We ran transition-state theory on optB88-vdW//r2SCAN+rVV10 on the reaction HfCl4 → HfCl3* + Cl* at a full inhibitor layer of butyltrihydroxysilane (bound by Si(nBu)(OH)3 → SiC4H11O3* + ½ H2; 5.4 per nm²) on bare W(110) (1.48 nm² cell, gas at 10 Pa) (remark: not checked against measurements; from a constrained structure, not a true saddle; the inhibitors move aside, over an unknown barrier; the top may be a constrained point on the way into the layer; with estimated vibrations) and found that its log10 of the rate constant of the reaction from the adsorbed state in s⁻¹ (250 °C) is -22.0. When single Ag atom on unsupported 1H-phase MoS₂ monolayer with one substitutional O at an upper-face S site (adsorbed from below) is calculated with r2SCAN+rVV10 (remark: this method missed its lab check), the height above the sheet's mid-plane is -3.58 Å. When reacted ClF3 (split into ClFO (with O from the slab, with no bond to the surface) and 2 × F (on Si)) on dried a-SiO₂ with strained, exposed Si atoms and 1.4 free OH groups per nm² (surface coverage 0.69 nm⁻²) is calculated with r2SCAN on r2SCAN+rVV10 geometries (remark: one small patch, and a learned potential made the glass; the surface is metastable, as it has a lower form; other products may be lower), the shift of the vacuum level by the adsorbate (relative to the adsorbate-free surface) is -0.26 eV. We ran r2SCAN + SOC + Boltzmann transport on YNi₂Ge₂ (yttrium nickel germanide) [No. 139] (remark: the same calculation in r2SCAN missed its lab check) and found that its electron mean free path at 295 K, as ρλ over the phonon-limited resistivity (along a) is 4.23 nm, its electron mean free path at 295 K, as ρλ over the phonon-limited resistivity (along c) is 6.18 nm, its current-weighted electron mean free path at 295 K (along a) is 5.65 nm and its current-weighted electron mean free path at 295 K (along c) is 7.02 nm. When the As–vacancy pair in carbon [No. 227] (charge +1, spin 1, about D3d symmetry, nucleus: C with 3 C at 1.51 to 1.54 Å and 1 As at 2.02 Å, with the most spin, mean of 6 alike) is calculated with r2SCAN on HSE06 geometries, the net spin on the atom (in its Voronoi cell) is 0.175 electrons. We ran r2SCAN with HSE06 band edges on a substitutional C impurity at the N site in ordered In₀.₁₂₅Al₀.₈₇₅N [No. 8] (ordered-alloy cell, site 2a, Al coordination number 4, mean distance to these Al atoms 1.92 Å, with elemental reference states as the atomic chemical potentials) (remark: not checked against measurements) and found that its formation energy with Fermi level in mid gap is 4.15 eV and its most stable charge with Fermi level in mid gap is -1 e. We ran r2SCAN+rVV10 on monoclinic (P21/c) ZrO2 with Ba on 3.12% of the cation sites and compensating vacancies on 1.56% of the O sites (clamped to the polar phase's (001) plane at -1% biaxial strain, in its own lowest orientation, one quasi-random Zr31BaO63 cell) and found that its density is 5.958 g/cm³ and its effective polar phonon frequency is 351 cm-1. We ran B2GP-PLYP-D3(BJ)//ωB97X-D3(BJ) on e + ScBr → Sc+ + Br- + e (ion-pair production, gas phase) (remark: not checked against measurements; a ground state's spin is unsure) and found that its thermochemical threshold energy at 0 K is 7.05 eV. We ran B2GP-PLYP-D3(BJ)//ωB97X-D3(BJ) on the gas-phase ion-pair formation e⁻ + Si(CH2Ph)(OMe)3 → Si(OMe)3⁺ + CH2Ph⁻ + e⁻ (remark: not checked against measurements) and found that its thermochemical threshold energy at 0 K is 8.74 eV. When [TiF₆]2- (solvent: water) (singlet state, octahedral geometry) is calculated with ωB97M-V/SMD//B3LYP-D4 with no outer waters, the Wiberg bond order from Ti to F is 0.62. When a Zn atom (bonded to 3 O; to 4 O without the defect; 2.99 Å from the defect) at interstitial H (charge -1; as a hydroxyl; nearest metals Ga at 2.4 Å, Zn at 2.5 Å, Ga at 2.6 Å, Zn at 2.6 Å and Zn at 3.0 Å) in low-density non-crystalline InGaZnO₄ (mass density 5.24 g/cm³) is calculated with HSE06 on r2SCAN geometries (remark: such values missed their lab check; a learned potential made the glass; metals trap two of the electrons, and in HSE06 such forms are almost never as stable as charge +1; includes a lasting rearrangement of the glass), the quadrupole coupling C_Q of ⁶⁷Zn is -13.6 MHz. When the intermediate in the aqueous cleavage of the Sn-N bond of Sn(OH)3-NHSn(OH)3 (a cluster model of the oxidised surface of a nitride of Sn) by F⁻ (3 further explicit waters, etchant at 1 mol/L, a path on which the metal first binds the new group; at this point: with the bond whole and a new group other than water on the metal) is calculated with ωB97M-V/SMD//B3LYP-D4, the Sn-N Wiberg bond order (bond to the leaving group) is 0.50, the intrinsic atomic orbital charge on the central Sn is 1.95 e, the intrinsic atomic orbital charge on the leaving N is -0.95 e and the Sn-F Wiberg bond order (new bond) is 0.44. We ran transition-state theory on HSE06-D3(BJ)//r2SCAN+rVV10 on the reaction [C2H5O]* + MoCl5 → Cl* + [C2H5O]MoCl4 at a full inhibitor layer of ethanol (bound by EtOH + OH* → C2H5O* + H2O; 4.1 per nm²) on a-TiO₂ slab with 4.1 surface OH per nm² (1.46 nm² supercell, gas pressure 10 Pa) (remark: not checked against measurements; from a constrained structure, not a true saddle; in the adsorbed product the ligand only bridges to the surface; one patch of a glass that a learned potential made; the constraint may raise the top; the products lie above the transition state; the separated products may be too high; with estimated vibrations) and found that its log10 of the net rate per site in s⁻¹, ignoring competing reactions (250 °C) is 4.1. When an isolated pair of neutral Si and Lu atoms (lowest electronic state found, relative to the separate atoms) is calculated with scalar-relativistic Hartree-Fock (remark: not checked against measurements), the interaction energy (0.6 Å apart) is 774.4 eV, the interaction energy (0.7 Å apart) is 453.9 eV, the interaction energy (0.8 Å apart) is 284.7 eV, the interaction energy (0.9 Å apart) is 185.0 eV, the interaction energy (1 Å apart) is 121.7 eV and the interaction energy (1.1 Å apart) is 79.24 eV. When the reaction SiMe3(NMe2) → SiMe3* + NMe2* (SiMe3(NMe2) = (dimethylamino)trimethylsilane) on amorphous Al2O3 with 7.2 OH per nm² (1.11 nm² cell, gas at 10 Pa) is calculated with transition-state theory on optB88-vdW//r2SCAN+rVV10 (remark: r2SCAN+rVV10 missed its lab check on sticking probabilities; one patch of a glass that a learned potential made; the slab has a lower form; with estimated vibrations), the log10 of the rate constant of the reaction from the adsorbed state in s⁻¹ (250 °C) is 0.4. We ran r2SCAN+rVV10 on wurtzite GaN with Zn on 8.33% of the cation sites and Ta on 4.17% of the cation sites (stress-free, one quasi-random Ga42Zn4Ta2N48 cell, uniform polarization reversal through the layered hexagonal structure) and found that its mean travel of the anions relative to the cations is 1.278 Å and its effective charge of an anion over its travel is -2.96 e.